First-principles data

| Crystal | Space group | Case | Functional | Remark | Result |
|---|---|---|---|---|---|
| Mg2MoO5 | Cmcm | P = 5 GPa | TASK | - | mean electron effective mass 1.37 electron masses |
| Ca2Pt2Zn | Immm | - | PBEsol | - | volume 20.4 Å³ per atom |
| 2H-NbSe2 | P63/mmc | +2% uniaxial strain along [11-20], other dimensions held | vdW-DF3-opt1 | - | density of states within about 0.2 eV of the Fermi level 0.982 states/eV per atom; energy relative to the unstrained cell 3.651 meV/atom; uniaxial stress, positive in tension 2.695 GPa |
| Li2Ta2SeTe3 | P3m1 | P = 4 GPa | LDA | - | calculated band gap 0.56 eV |
| K2Tl3 | I4/mmm | - | HISS+SOC | - | calculated band gap 0.00 eV |
| Zr2CrMnCo2 | Cmcm | - | PBEsol | doubtful | longest distance from Cr to its first shell of neighbours 2.444 Å |
| HfTi2PdNi3P4 | Pm | - | MS-B86bl | - | calculated band gap 0.00 eV |
| Re2MoTe6 | C2/m | in the Ta2MoTe6 lattice | r2SCAN+rVV10 | - | density of states within about 0.2 eV of the Fermi level 0.802 states/eV per atom |